Calculated properties

crystal; case; functional; remark; result
amorphous Y2O3; Si on Y's site, mean over sites, Fermi level at the valence band's top, against Si and hcp Y; DFT (r2SCAN); "the same calculation in HSE06 failed its lab check; a learned potential made the glass"; "formation energy (charge +1) 0.09 eV; formation energy (charge 0) 3.77 eV; formation energy (charge -1) 6.99 eV"
melt-quenched amorphous HfSiO4; C_i center, averaged over sites, EF = E_VBM, μC = E(graphite) per atom; DFT (r2SCAN); "the same calculation in HSE06 failed its lab check; a learned potential made the glass"; formation energy (charge -3) 14.30 eV
amorphous HfAl2O5; Co on Al's site, mean over sites, Fermi level at the valence band's top, against fcc Co and fcc Al; DFT (r2SCAN); "the same calculation in HSE06 failed its lab check; a learned potential made the glass"; "formation energy (charge +1) 5.03 eV; formation energy (charge 0) 5.42 eV; formation energy (charge -1) 7.41 eV; formation energy (charge -2) 11.56 eV"
melt-quenched amorphous ZrO2; S_Zr center, mean over sites, Fermi level at the valence band's top, against orthorhombic S8 and ω-Zr; DFT (r2SCAN); "the same calculation in HSE06 failed its lab check; a learned potential made the glass"; "formation energy (charge +2) 5.12 eV; formation energy (charge +1) 8.10 eV; formation energy (charge 0) 8.63 eV; formation energy (charge -1) 11.68 eV"
melt-quenched amorphous Si4N2O5; Cu_Si center, site-averaged, EF at VBM, μ from fcc Cu and elemental Si; DFT (r2SCAN); "the same calculation in HSE06 failed its lab check in oxides; a learned potential made the glass"; "formation energy (charge 0) 8.68 eV; formation energy (charge -1) 9.15 eV; formation energy (charge -2) 11.17 eV"
melt-quenched amorphous TiO2; Sb_Ti center, site-mean value, εF = 0 at VBM, reference phases: antimony (rhombohedral), titanium (ω); DFT (r2SCAN); "the same calculation in HSE06 failed its lab check; a learned potential made the glass"; "formation energy (charge +1) 3.85 eV; formation energy (charge 0) 6.72 eV; formation energy (charge -1) 8.45 eV"
melt-quenched amorphous HfO2; O_i center, mean across sites, Fermi energy at the valence band edge, with molecular O2 as the reference state; hybrid DFT (HSE06); "this method failed its lab check; a learned potential made the glass"; "formation energy (charge +1) -0.09 eV; formation energy (charge 0) 0.87 eV; formation energy (charge -1) 3.06 eV; formation energy (charge -2) 4.54 eV"
melt-quenched amorphous Al2O3; N_i center, mean across sites, Fermi energy at the valence band edge, with molecular N2 as the reference state; hybrid DFT (HSE06); "this method failed its lab check; a learned potential made the glass"; "formation energy (charge +1) 2.43 eV; formation energy (charge 0) 4.20 eV; formation energy (charge -1) 7.00 eV; formation energy (charge -2) 10.27 eV; formation energy (charge -3) 13.82 eV"